formula, method, remark, work of separation [J/m2], work of adhesion (capped at twice the metal surface energy) [J/m2], Young contact angle θ_Y [°]
Ni(001) in contact with Ta3N5(011), r²SCAN+rVV10, this method failed its lab check, 2.28, 2.28, 103